Cs2ScBr5 (P4/mmm, #123) was studied in HSE06 hybrid DFT, where its volume equals 42.2 A^3/atom. Ca2Al2Te5 (P-3m1, #164) ((0001) in-plane biaxial strain of +0.8%) was studied in HSE06+D3, where its calculated minimum direct band gap equals 1.009 eV, its elastic strain energy equals 1.280 meV per atom and its average in-plane stress (σxx + σyy)/2 (tensile > 0) equals 0.579 GPa. Within HSEsol, Rh7Ag (Fm-3m, #225) ((001) in-plane biaxial strain of +1.2%) is found to have a DOS within ~0.2 eV of EF of 0.879 states/eV per atom, an elastic strain energy of 4.198 meV per atom and an average in-plane stress (σxx + σyy)/2 (tensile > 0) of 4.152 GPa. Within r2SCAN meta-GGA, a two-dimensional structure of TiReSe4 is found to have a mean NN distance of 2.516 Å, a vertical distance between the top and bottom atoms of 3.292 Å, an a-axis length of 3.342 Å, a lattice constant b of 5.889 Å and a ⟨d⟩ from the Ti site to its 6 NNs of 2.551 Å. Within r2SCAN meta-GGA, Ta3Ir4Al (P4/mmm, #123) is found to have a volume of 15.3 A^3/atom. Co2Ag3Ir3 (Amm2, #38) was studied in SCAN+rVV10, where its DOS within ~0.2 eV of EF equals 0.931 states/eV per atom, its near-EF spin polarization equals -1.02 % and its maximum site-projected spin moment equals 2.029 Bohr magnetons. Within MACE-MPA-0+D3(BJ) (machine-learned potential), CsNaZnS2 (C2/c) (remark: without LO-TO splitting) is found to have a top zone-centre optical mode of 323 1/cm. Within DFT (PBEsol), Sr2AuAsO6 (C2/m, #12) ((010) biaxial strain, ε∥ = +1.5%, ε⊥ = 0) is found to have a hole conductivity effective mass (directional harmonic mean) of 3.150 m_e and an average in-plane stress (σxx + σyy)/2 (tensile > 0) of 3.998 GPa.